Crystal & Space group & Case & Theory & Lowest zone-center optical phonon frequency (negative if imaginary) [cm^-1] \\
\hline
intermetallic NbCo5 & F-43m, #216 & at 6 GPa & PET-OMat-S (machine-learned potential) & 42.06 \\